## Zr2NiRuSb2 (space group I-42d)
r²SCAN results
remark: signs depend on the cell's orientation
electro-optic tensor element r63: 0.65 pm/V
electro-optic tensor element r41: 0.46 pm/V

## Cr1 Mg3 N4 (space group Pmn2_1, no. 31)
r²SCAN results
remark: signs depend on the cell's orientation
electro-optic tensor element r23: -0.76 pm/V
electro-optic tensor element r33: 0.71 pm/V
electro-optic tensor element r42: -0.66 pm/V
electro-optic tensor element r13: -0.31 pm/V
electro-optic tensor element r51: -0.14 pm/V